Calculated properties

Q: What does transition-state theory on r2SCAN+rVV10 give for one H2 molecule in Si-rich hydrogenated amorphous silicon nitride (a-SiN:H, 13 at.% H, Si52N56H16 supercell) (at one cell's bottleneck, in a ring of 6 Si and 4 N atoms, centred 1.81 Å from the nearest atom of the undisturbed glass, closest contact H to N 1.81 Å) (remark: not checked against measurements; the glass is a bond-switching model; uncertain by an order of magnitude or more; a real film may be far more permeable)?
A: The log10 P at 25 °C for that cell (dilute-gas permeability P in mol/(m·s·Pa)) is -38.8, the log10 P at 200 °C for that cell (dilute-gas permeability P in mol/(m·s·Pa)) is -29.3 and the log10 P at 400 °C for that cell (dilute-gas permeability P in mol/(m·s·Pa)) is -24.5.

Task: estimate the DD-PBE0 on HSE06 geometries result for O substituting for N neighboring Si substituting for Al in w-AlN (charge state +1, total spin 1/2, point group approx. Cs) (remark: this charge is never the stable one).
Answer: total aluminum spin population 0.09 electrons, total nitrogen spin population 0.25 electrons, total oxygen spin population 0.16 electrons and total silicon spin population 0.50 electrons

Q: What does DFT (PBEsol) give for the band of the bend of OH bonded to Si (mixed with the bend of OH bonded to Mo; Mo-O stretch of O bonded to Mo; the higher in wavenumber of 2 such; one mode per cell) at the reacting site after the step O-MoOCl3* + H2O → O-MoOCl2(OH)* + HCl (earlier: MoOCl4 binds at O-H and loses Cl as HCl) on α-cristobalite SiO2(101) with 4.9 single silanols per nm² (1.6 nm² cell) (remark: such values missed their lab check in r2SCAN+rVV10; the product may have lower forms)?
A: The vibrational frequency in the harmonic approximation is 1062 cm-1.

Q: What does HSE06-D3(BJ)//r2SCAN+rVV10 give for the reaction Ga(CH3)3(g) → Ga(CH3)2* + CH3* (dissociative adsorption) at two top atoms that face each other across a trough (bare Si and bare Si) on otherwise H-terminated Si(110) (in-plane supercell area 1.25 nm²) (remark: not checked against measurements)?
A: The adsorption energy of the reactant before it reacts (negative values mean binding) is -0.55 eV and the reaction energy relative to the separated reactants is -3.01 eV.

Task: estimate the rev-vdW-DF2 result for additional Al adatom on Ru(0001) already carrying 13.2 Al atoms/nm² (slab cell with a surface area of 1.59 nm²) (remark: this method missed its lab check on clean surfaces; the surface itself rearranges; the search may have missed a lower arrangement of the layer; the clean surface's cell may differ in width).
Answer: ΔΔE_ads vs. clean surface (positive = weaker binding) 0.18 eV

Task: estimate the LAK on r2SCAN geometries result for an O atom (bonded to 2 Ga and 1 Zn; 3.01 Å from the defect) at an O vacancy (charge +2; the missing O was bonded to 2 Ga and 1 Zn; nearest metals Zn at 1.9 Å, Ga at 1.9 Å, Ga at 3.0 Å, Zn at 3.3 Å and Ga at 3.5 Å) in a-GaZnO (Ga:Zn = 2:1) (remark: such values missed their lab check; a learned potential made the glass).
Answer: nuclear quadrupole coupling constant C_Q of ¹⁷O 3.17 MHz

Task: estimate the PBEsol on r2SCAN geometries result for Bi diffusion by exchange with a vacancy in Ni2Al3 (P-3m1, #164) (begun from Bi on an Ni site and an Ni vacancy, lowest pair configuration with Bi relocated to an Al site) (remark: not checked against measurements; the host rearranges differently round the pair and the lone vacancy).
Answer: E_b(solute–vacancy), with E_b > 0 for attraction 2.00 eV

Q: What does RPBE//r2SCAN+rVV10 give for the reaction OH* + H* → H2O(g) (recombinative desorption) at an adatom and the nearest rest atom (N-H and Ga-OH) on GaN(0001)-2x2 (N adatoms, otherwise H-covered) (in-plane supercell area 1.05 nm²) (remark: r2SCAN+rVV10 missed its lab check on barriers; other bonds change too; the saddle may be that of another motion)?
A: The E_a,rev (from adsorbed products) is 2.44 eV and the overall reaction barrier, maximum energy rise from any state to a subsequent state, including product desorption is 2.85 eV.

Task: estimate the rev-vdW-DF2//r2SCAN+rVV10 result for the reaction Ge-H* + SiCl4 → Ge-Cl* + SiHCl3 (ligand's swap with surface hydrogen) on Ge(100)-(2×1):H, one H per surface dimer atom (in-plane supercell area 1.28 nm²) (remark: not checked against measurements).
Answer: adsorption energy of the reactant before it reacts (negative values mean binding) -0.29 eV, reaction energy with both reactants and products at infinite separation -0.01 eV, energy of the adsorbed products relative to the separated reactants, before desorption -0.27 eV and desorption energy of the gaseous product 0.27 eV

Task: estimate the HSE06 on r2SCAN geometries result for an O atom (bonded to 2 Ga and 1 Zn; 3.42 Å from the defect) at an O vacancy holding one H (charge -1; as H on metal; the missing O was bonded to 1 Ga and 2 Zn; nearest metals Zn at 1.5 Å, Zn at 2.1 Å, Ga at 2.7 Å, Ga at 2.9 Å and Ga at 3.4 Å) in a-GaZnO (Ga:Zn = 1:1) (remark: such values missed their lab check; a learned potential made the glass; metals trap two of the electrons).
Answer: nuclear quadrupole coupling constant C_Q of ¹⁷O 5.01 MHz

Task: estimate the rev-vdW-DF2 result for Al(N(CH3)2)3 adsorbed on Al-terminated θ-CuAl2(001) precovered with 2.2 dmap per nm² (1.83 nm² cell, dmap: 1-dimethylamino-2-propoxide) (remark: the layer rearranges into a higher form than its reference, and a lower one may exist).
Answer: shortest Al-Al bond length at the adsorbate/surface interface 2.65 Å, shortest N-Al distance (adsorbate N, surface Al) 2.02 Å, largest Al-N bond length inside the adsorbate 1.96 Å and largest C-N bond length inside the adsorbate 1.48 Å

Q: What does HISS give for Ti substituting for Zr in monoclinic ZrO2 (spin state with total moment 2 μB for defect charge +2 and 1 μB for defect charge +1) (remark: the same atoms are lower as another defect; from an extrapolated curve; such values missed their lab check)?
A: The E_rel (q = +2, from the q = +1 geometry) is 1.37 eV and the Huang–Rhys factor on the q = +2 potential energy surface, starting from the q = +1 structure is 35.

Q: What does DFT (r2SCAN) give for a single interstitial Rh atom in a-Ta3N5 (q = +3, ensemble mean over amorphous models, lowest-energy site in each) (remark: a learned potential made the glass)?
A: The Rh Bader charge is 0.96 e and the net spin moment is 0.0 μB.

Task: estimate the HSE06 on r2SCAN geometries result for an O atom (bonded to 4 Zn; 2.99 Å from the defect) at an O vacancy holding one H (charge -1; as H on metal; the missing O was bonded to 1 In and 3 Zn; nearest metals Zn at 1.8 Å, Zn at 2.0 Å, Zn at 2.2 Å, In at 2.7 Å and Zn at 3.0 Å) in a-InZnO (In:Zn = 1:5) (remark: such values missed their lab check; a learned potential made the glass; it may ionize in a larger cell; metals trap two of the electrons, and in HSE06 such forms are almost never as stable as charge +1; includes a lasting rearrangement of the glass).
Answer: nuclear quadrupole coupling constant C_Q of ¹⁷O -2.05 MHz

Q: What does HSE06 on r2SCAN geometries give for a Ga atom (bonded to 4 O at 1.81 to 1.92 Å) in a-GaZnO (Ga:Zn = 5:1) (defect-free, melt-quenched sample 5) (remark: such values missed their lab check; a learned potential made the glass)?
A: The ⁷¹Ga quadrupolar coupling constant C_Q is 18.2 MHz.

Task: estimate the PBEsol on HSE06 geometries result for Tc on Si's site in beta-Si3N4 (P63/m) (charge -2, spin 1/2, about C1 symmetry, nucleus: N with 2 Si at 1.64 to 1.65 Å and 1 Tc at 1.96 Å, 1.96 Å from the atom with the most spin).
Answer: isotropic part of the nitrogen-14 hyperfine tensor 3.73 MHz, dipolar hyperfine coupling T of ¹⁴N (A∥ = A_iso + 2T) 2.78 MHz, ¹⁴N quadrupole coupling constant e²qQ/h 0.74 MHz and N↑ − N↓ in the atom's Voronoi cell 0.062 electrons

Q: What does PBE0-D3(BJ) on r2SCAN+rVV10 geometries give for the reaction Si-O + H2 → Si-H + H-O of one molecule with one Si-O bond in La2Si2O7 (amorphous) (attack at Si with 4 O nearest neighbors, breaking a typical 1.63 Å bond to O, which has 1 Si and 2 La neighbors and bond angles of 103° and 134° with that bond) (remark: barely checked against measurements; a learned potential made the glass; other bonds change too; probably about 0.2 eV too low, to judge by coupled cluster on molecules; the search is unsure in glasses with a metal; the highest of 2 saddles)?
A: The TS energy (relative to the isolated molecule and bare glass) is 2.40 eV.

Q: What does ωB97M-V/SMD//B3LYP-D4 give for water attack on cluster-modeled AlN (Al(OH)2(H2O)-NH2) with Al-N bond rupture in aqueous solution (hydrolysis pathway, in pure water, 3 extra water molecules treated explicitly) (remark: this method missed its lab check; includes the metal's uptake of water; the metal may hold too few waters)?
A: The E_elec(RC) rel. to isolated reactants is -55.1 kJ mol⁻¹, the ZPE-uncorrected electronic energy of the Al–N scission saddle point relative to the separated-reactant limit is -9.5 kJ mol⁻¹ and the product complex (PC) electronic energy relative to infinitely separated reactants is -60.4 kJ mol⁻¹.

Task: estimate the r2SCAN on HSE06 geometries result for Cl substituting for C neighboring the F interstitial in 4H-SiC (4H polytype, charge +1, spin 1/2, on the hexagonal site of C, about C1 symmetry, nucleus: Si with 4 C at 1.88 to 1.90 Å and 1 Si at 2.63 Å, 2.63 Å from the atom with the most spin).
Answer: N↑ − N↓ in the atom's Voronoi cell 0.052 electrons

Q: What does ωB97M-V/SMD//B3LYP-D4 give for the second transition state in the aqueous cleavage of the Ge-O bond of Ge(OH)F2-OSiH3 (a cluster model of SiGe's oxide) by HF (3 further explicit waters, etchant at 1 mol/L, associative path; at this point: Ge-O forms and H transfer)?
A: The Wiberg bond index of the Ge–O bond to the leaving group is 0.70, the IAO-derived charge of the germanium center is 1.85 e, the leaving-oxygen IAO charge is -0.99 e and the Ge-O WBO (bond being formed) is 0.06.

Task: estimate the LC-ωPBE-D3(BJ)/SMD//B3LYP-D4 result for the aqueous cleavage of the Si-O bond of SiF3-OGa(OH)2(H2O) (a cluster model of a silicate of Ga) by F⁻ (3 further explicit waters, etchant at 1 mol/L, an alternative to the lowest path found, associative path) (remark: this method missed its lab check; the metal has fewer neighbors than in many solids, so may react far more easily than its film; the metal may hold too few waters; forms with a further bridge, which can be much lower, were left out).
Answer: Δ‡G at 25 °C (greatest increase from the reactants or any preceding local minimum) 38.9 kJ mol⁻¹

Task: estimate the RPBE result for a 3-atom Sn cluster on bare CoSi2(111), ending in a Si-Co-Si trilayer (lowest-energy isomer identified, without surface reaction) (remark: the same calculation in r2SCAN+rVV10 missed its lab check).
Answer: energy released per atom when isolated adatoms aggregate into the cluster (positive if exothermic) -0.56 eV, ΔE for detaching one adatom to infinite separation on the surface -0.38 eV and energy released per atom on forming the adsorbed cluster from free gas-phase atoms (positive if exothermic) 3.30 eV

Q: What does r2SCAN ΔSCF give for an O atom (neighbours Zn at 1.97 Å (which has 4 O), Zn at 2.06 Å (5 O), In at 2.17 Å (6 O), Zn at 2.41 Å (4 O); 2.59 Å from the defect) at an O vacancy with one H 2.6 Å away (charge -1; as H on metal; the missing O was bonded to 2 In and 1 Zn; the metals nearest to the vacant site are Zn at 1.7 Å, In at 1.7 Å, In at 1.9 Å, In at 3.2 Å and Zn at 3.7 Å) in a-InZnO (In:Zn = 1:2) (remark: not checked against measurements; a learned potential made the glass; metals trap two of the electrons, and in HSE06 such forms are almost never as stable as charge +1; without the cell's charged background, about 0.2 eV higher per unit of positive charge)?
A: The XPS chemical shift ΔE_b of the O 1s level relative to its mean in the defect-free film is -0.67 eV.

Task: estimate the harmonic transition-state theory on rev-vdW-DF2 result for the reaction HCl* → Cl* + H* on Mo(321) precovered with 7.2 Cl per nm² (1.11 nm² cell) (remark: this method missed its lab check on clean surfaces' barriers; the saddle has no imaginary mode on a rigid slab; any barrier to entering the layer is left out; the saddle is mainly another motion than the bond's breaking).
Answer: log₁₀ of the reaction probability per gas-surface collision at 300 °C, without blocking by the layer -0.3